hydroxylated (101) surface of α-cristobalite SiO2, 4.9 OH nm⁻², all single silanols, reaction O-Sb(OEt)2* + Te(SiMe3)2 → O-Sb(OEt)(Te(SiMe3))* + SiMe3(OEt) (ligand swap with a co-reactant; following O-H* + Sb(OEt)3 → O-Sb(OEt)2* + EtOH; the grafted Sb is bonded to one O of the surface), 1.63 nm² cell; HSE06-D3(BJ)//r2SCAN+rVV10 (remark: not checked against measurements); activation barrier (from the adsorbed state) 0.93 eV; transition-state energy (relative to the separated reactants) 0.00 eV; reverse barrier (from the adsorbed products) 0.84 eV
(10-10) face of beta-Si3N4 carrying 4.5 NH2 and 4.5 NH groups per square nanometer, etch step (*N)2SiF2 + HF(g) → (*N)SiF3 + *NH (HF breaking the Si-N back bond; once the site has reacted with 1 HF), 1.32 nm² cell; HSE06-D3(BJ)//r2SCAN+rVV10 with a ωB97M-V cluster correction (remark: r2SCAN+rVV10 missed its lab check on barriers); activation barrier (from the adsorbed state) 1.94 eV; transition-state energy (relative to the separated reactants) 1.12 eV; reverse barrier 2.15 eV